{"compound": "orthorhombic TaNbO5", "space_group": "Imma", "method": "DFT (PBE)", "formation energy per atom [eV/atom]": -2.8}
{"compound": "In2ZnF4", "space_group": "I4/mmm", "method": "DFT (LDA)", "remark": "doubtful: it includes the strain energy of another functional's geometry", "formation energy per atom [eV/atom]": -2.0}
{"compound": "hexagonal MoReS4", "space_group": "P-6m2", "method": "rev-vdW-DF2", "formation energy per atom [eV/atom]": -0.7}
{"compound": "TiTaAl4", "space_group": "Amm2", "method": "PET-MAD-S 1.6 (machine-learned potential)", "formation energy per atom [eV/atom]": -0.4}
{"compound": "tetragonal SnSiGe2", "space_group": "P-4m2", "method": "DFT (PBE)", "formation energy per atom [eV/atom]": 0.1}
{"compound": "orthorhombic NbZr3O8", "space_group": "Pmm2", "method": "DFT (PBE)", "formation energy per atom [eV/atom]": -3.1}
{"compound": "Mo3WS8", "system": "two-dimensional crystal", "method": "DFT (PBE)", "formation energy per atom [eV/atom]": -0.7}
{"compound": "trigonal InB5As2Sb4", "space_group": "P3m1", "method": "MS2", "remark": "doubtful: it includes the strain energy of another functional's geometry", "formation energy per atom [eV/atom]": 0.3}
{"compound": "orthorhombic Si3Ge2Sn", "space_group": "Imm2", "method": "DFT (PBE)", "remark": "doubtful: it includes the strain energy of another functional's geometry", "formation energy per atom [eV/atom]": 0.1}
{"compound": "2H-SiC", "space_group": "P63mc", "system": "started as wurtzite", "observed": "SiC (3C, F-43m): formation enthalpy -62.7 kJ/mol (298 K)", "method": "rSCAN", "remark": "doubtful: it includes the strain energy of another functional's geometry", "formation energy per atom [eV/atom]": -0.4}
{"compound": "orthorhombic AgCuAs2Se2", "space_group": "Pmn21", "method": "PBE+D3(BJ)", "remark": "doubtful: it includes the strain energy of another functional's geometry", "formation energy per atom [eV/atom]": 0.0}
{"compound": "orthorhombic Ti2TaVSi4", "space_group": "Pmm2", "method": "revPBE", "remark": "doubtful: it includes the strain energy of another functional's geometry", "formation energy per atom [eV/atom]": -0.4}
{"compound": "TaTi3Si2Ge2", "space_group": "Pmmm", "method": "rSCAN", "remark": "doubtful: it includes the strain energy of another functional's geometry", "formation energy per atom [eV/atom]": -0.4}
{"compound": "monoclinic Mg4ZnS5", "space_group": "C2/m", "method": "MACE-MPA-0 (machine-learned potential)", "formation energy per atom [eV/atom]": -1.2}
{"compound": "La2YLuO6", "space_group": "Pm", "method": "DFT (PBE)", "remark": "doubtful: it includes the strain energy of another functional's geometry", "formation energy per atom [eV/atom]": -3.4}
{"compound": "cubic Ba2PSbO6", "space_group": "Fm-3m", "method": "DFT (r2SCAN)", "formation energy per atom [eV/atom]": -2.3}
{"compound": "trigonal Be2Zn2S3Se", "space_group": "P3m1", "method": "PET-MAD-S 1.6+D3(BJ) (machine-learned potential)", "formation energy per atom [eV/atom]": -1.0}
{"compound": "Mg3RuC4", "space_group": "Immm", "method": "vdW-DF", "remark": "doubtful: it includes the strain energy of another functional's geometry", "formation energy per atom [eV/atom]": 0.1}
{"compound": "TiCoNiSi2", "space_group": "I-4m2", "method": "PW91", "remark": "doubtful: it includes the strain energy of another functional's geometry", "formation energy per atom [eV/atom]": -0.6}
{"compound": "tetragonal Sr2TiNbO6", "space_group": "P4/mmm", "method": "DFT (PBE)", "formation energy per atom [eV/atom]": -3.0}
{"compound": "tetragonal Sr2In3As3", "space_group": "P4mm", "method": "PET-OMat-S (machine-learned potential)", "formation energy per atom [eV/atom]": -0.5}
{"compound": "trigonal YScAlN3", "space_group": "P3m1", "method": "DFT (r2SCAN)", "remark": "doubtful: it includes the strain energy of another functional's geometry", "formation energy per atom [eV/atom]": -1.7}
{"compound": "monoclinic GaAl3S6", "space_group": "Cm", "method": "DFT (PBEsol)", "formation energy per atom [eV/atom]": -1.0}
{"compound": "orthorhombic cobalt diantimonide", "space_group": "Pnnm", "observed": "CoSb2 (P21/c): formation enthalpy -13 kcal/mol (single crystal, 298 K)", "method": "DFT (LDA)", "remark": "doubtful: it includes the strain energy of another functional's geometry", "formation energy per atom [eV/atom]": -0.2}
{"compound": "hexagonal Ba3B2V3O12", "space_group": "P-62m", "method": "PBE+U", "formation energy per atom [eV/atom]": -2.9}
{"compound": "orthorhombic TaW4", "space_group": "Fmmm", "method": "DFT (PBE)", "remark": "doubtful: it includes the strain energy of another functional's geometry", "formation energy per atom [eV/atom]": 0.0}
{"compound": "tetragonal Pb3Sn2S7", "space_group": "I4/mmm", "method": "DFT (PBEsol)", "formation energy per atom [eV/atom]": -0.3}
{"compound": "KLaZr2O6", "space_group": "Pmm2", "method": "MACE-MPA-0+D3(BJ) (machine-learned potential)", "formation energy per atom [eV/atom]": -3.4}
{"compound": "orthorhombic TiMoSi4", "space_group": "F222", "method": "DFT (PBE)", "formation energy per atom [eV/atom]": -0.5}
{"compound": "PbO", "space_group": "Pmn21", "observed": "PbO (α, red, tetragonal, P4/nmm): formation enthalpy -218.99 kJ/mol (298.15 K)", "method": "DFT (r2SCAN)", "remark": "doubtful: it includes the strain energy of another functional's geometry", "formation energy per atom [eV/atom]": -1.2}
{"compound": "BiP", "space_group": "R3m", "method": "DFT (PBEsol)", "formation energy per atom [eV/atom]": 0.1}
{"compound": "tetragonal KYHf2O6", "space_group": "I-42m", "method": "AM05", "remark": "doubtful: it includes the strain energy of another functional's geometry", "formation energy per atom [eV/atom]": -3.3}